Calculated properties

We ran HSE06 on r²SCAN geometries on α-Ga₂O₃ (R-3c) containing 2.6×10²¹ cm⁻³ substitutional Ti on Ga sites (6.25% site fraction) (neutral-dopant supercell, cell held at the pristine r2SCAN lattice, point symmetry 1 at the site, spin-orbit coupling omitted) (remark: not checked against measurements; another form is close in energy, and other methods may prefer it; one dopant per cell can't show mixed charge states) and found that its free-carrier-to-dopant ratio n_free/N_dop (carriers in host bands) is 0.00.

When AlN (hexagonal, P63mc) with 6.25% Te occupancy on the N site (3.0×10²¹ cm⁻³) (neutral dopants arranged periodically, fixed undoped r2SCAN cell, without spin-orbit interaction) is calculated with r²SCAN (remark: not checked against measurements; the structure may be peculiar to so small a cell; one dopant per cell can't show mixed charge states), the free-carrier-to-dopant ratio n_free/N_dop (carriers in host bands) is 0.00.

When anatase-phase TiO₂ (space group I41/amd) with 1.56% of the Ti atoms replaced by Si (4.6×10²⁰ cm⁻³) (neutral dopants arranged periodically, fixed undoped r2SCAN cell, without spin-orbit interaction) is calculated with r²SCAN (remark: not checked against measurements), the free-carrier-to-dopant ratio n_free/N_dop (carriers in host bands) is 0.00.

We ran r²SCAN on 4H-SiC (P63mc) with V on 1.56% of the Si sites (7.6×10²⁰ cm⁻³) (periodic array of neutral dopants, site beside 4 C (quasi-cubic), at the undoped r2SCAN lattice, site symmetry m, no spin-orbit coupling) (remark: not checked against measurements; another form is close in energy, and other methods may prefer it; one dopant per cell can't show mixed charge states) and found that its free-carrier-to-dopant ratio n_free/N_dop (carriers in host bands) is 0.00.

When 2H-phase WSe₂ (P63/mmc) with 2.08% Ge-for-Se substitution (dopant concentration 6.7×10²⁰ cm⁻³) (bulk layered compound, periodic impurities in the neutral charge state, lattice vectors from r2SCAN+rVV10 before doping, SOC off) is calculated with r²SCAN on r²SCAN+rVV10 geometries (remark: not checked against measurements; one dopant per cell can't show mixed charge states), the free-carrier-to-dopant ratio n_free/N_dop (carriers in host bands) is 0.00.

When Si₃Ge (P-4m2) with a substitutional N concentration of 1.9×10²⁰/cm³ (1.56% of Ge lattice sites) (ordered alloy, neutral dopant supercell, cell not relaxed after doping (undoped r2SCAN lattice), m site, no spin-orbit) is calculated with TASK on r²SCAN geometries (remark: not checked against measurements; another form is close in energy, and other methods may prefer it; one dopant per cell can't show mixed charge states), the free-carrier-to-dopant ratio n_free/N_dop (carriers in host bands) is 0.00.

When β-Ga2O3 (C2/m) with Bi on 4.17% of the Ga sites (1.6×10²¹ cm⁻³) (periodic array of neutral dopants, site beside 6 O, at the undoped r2SCAN lattice, site symmetry m, no spin-orbit coupling) is calculated with HSE06 on r²SCAN geometries (remark: not checked against measurements; one dopant per cell can't show mixed charge states), the free-carrier-to-dopant ratio n_free/N_dop (carriers in host bands) is 0.00.

When InAs:N (F-43m, [N] = 1.1×10²¹ cm⁻³, 6.25% of the As sublattice) (without spin-orbit coupling, r2SCAN+rVV10 cell size and shape kept as before doping, periodically spaced neutral dopants) is calculated with TASK on r²SCAN geometries (remark: not checked against measurements), the free-carrier-to-dopant ratio n_free/N_dop (carriers in host bands) is 0.00.

When GaN (hexagonal, P63mc) with 2.78% B occupancy on the Ga site (1.2×10²¹ cm⁻³) (neutral dopants arranged periodically, fixed undoped r2SCAN cell, without spin-orbit interaction) is calculated with r²SCAN (remark: not checked against measurements), the free-carrier-to-dopant ratio n_free/N_dop (carriers in host bands) is 0.00.

When heavily doped InP (F-43m) with 1.56% substitution of P by As ([As] = 3.1×10²⁰ cm⁻³) (without spin-orbit coupling, r2SCAN+rVV10 cell size and shape kept as before doping, periodically spaced neutral dopants) is calculated with TASK on r²SCAN geometries (remark: not checked against measurements), the free-carrier-to-dopant ratio n_free/N_dop (carriers in host bands) is 0.00.

When 4H-SiC (P63mc) with O on 6.25% of the C sites (3.0×10²¹ cm⁻³) (periodic array of neutral dopants, site beside 4 Si (hexagonal), at the undoped r2SCAN lattice, site symmetry m, no spin-orbit coupling) is calculated with LAK on r²SCAN geometries (remark: not checked against measurements; the structure may be peculiar to so small a cell; another form is close in energy, and other methods may prefer it; one dopant per cell can't show mixed charge states), the free-carrier-to-dopant ratio n_free/N_dop (carriers in host bands) is 0.00.

When InP (F-43m) with F on 3.12% of the P sites (6.1×10²⁰ cm⁻³) (periodic array of neutral dopants, at the undoped r2SCAN+rVV10 lattice, site symmetry mm2, no spin-orbit coupling) is calculated with r²SCAN (remark: not checked against measurements; another form is close in energy, and other methods may prefer it; one dopant per cell can't show mixed charge states), the free-carrier-to-dopant ratio n_free/N_dop (carriers in host bands) is 0.00.

We ran r²SCAN on heavily doped InSb (F-43m) with 3.12% substitution of Sb by P ([P] = 4.5×10²⁰ cm⁻³) (without spin-orbit coupling, r2SCAN+rVV10 cell size and shape kept as before doping, periodically spaced neutral dopants) (remark: not checked against measurements) and found that its free-carrier-to-dopant ratio n_free/N_dop (carriers in host bands) is 0.00.

We ran TASK on r²SCAN geometries on InP (F-43m) with B on 3.12% of the In sites (6.1×10²⁰ cm⁻³) (periodic array of neutral dopants, at the undoped r2SCAN+rVV10 lattice, no spin-orbit coupling) (remark: not checked against measurements) and found that its free-carrier-to-dopant ratio n_free/N_dop (carriers in host bands) is 0.00.